DFT results

Q: What does one-shot HSE06 on r²SCAN+rVV10 orbitals and geometries give for an unsupported 3-cation-layer ZrO$_{2}$ (211) slab cleaved from the antipolar Pbca phase (indexed with a = 10.1 Å, b = 5.3 Å, c = 5.1 Å, no adsorbates) (remark: not checked against measurements; the k-mesh can miss a band edge)?
A: The χ (bulk CBM, two-surface average) is 2.62 eV.

Task: estimate the one-shot HSE06 on r²SCAN+rVV10 orbitals and geometries result for a free-standing HfO$_{2}$ slab (parent phase: monoclinic P21/c, orientation: (-101), cation layers: 6) (before adsorption) (remark: not checked against measurements; the k-mesh can miss a band edge).
Answer: χ (bulk CBM, two-surface average) 1.80 eV

Task: estimate the r²SCAN+rVV10 result for a vacuum-separated Hf$_{0.5}$Zr$_{0.5}$O$_{2}$ (101) slab containing 5 cation planes and constructed from the tetragonal structure (space group P42/nmc) (Miller indices referred to a 3.6 × 3.6 × 5.2 Å cell, alternating Hf and Zr planes, 2 H$_{2}$O adsorbed per 45 Å² cell on each surface) (remark: not checked against measurements; it may have no barrier to the lower form; sensitive to the arrangement of H; only metastable; the k-mesh can miss a band edge).
Answer: electron affinity (EA) from the bulk conduction band minimum, higher-vacuum-level face 2.47 eV and χ (bulk CBM, lower-E$_{vac}$ side) 2.05 eV

Task: estimate the one-shot HSE06 on r²SCAN+rVV10 orbitals and geometries result for a free-standing (110) film of 10 cation layers cut from anatase (I41/amd) TiO2 (bare) (remark: not checked against measurements; one-shot gaps come out too wide in this compound; the k-mesh can miss a band edge).
Answer: E$_{vac}$ − E$_{CBM}$ averaged over both faces 3.64 eV and calculated energy gap (counting any surface states) 4.3 eV